1. YRe<sub>2</sub>SiC in Cmcm: r2SCAN E<sub>form</sub> -0.54 eV per atom
2. Li<sub>2</sub>GeF<sub>6</sub> (lithium hexafluorogermanate) in P-31m: HSE06 calculated band-gap energy 9.00 eV